Computed values

At the r2SCAN+rVV10 level, Y10CsO10 (space group I4/mmm) (remark: the magnetic order is undecided) shows a maximum atomic magnetic moment μ_max of 0.17 Bohr magnetons, a net magnetization of 0.02 T and an absolute value of the spin polarization at EF of 5 %.
At the r2SCAN level, AlMg6Li9O12 (space group P2/m) shows a magnetic moment per atom of 0.00 μB/atom.